Simulation summary

According to r²SCAN, Sn6Ge in R-3 has a magnetic moment of 0.00 μB/atom.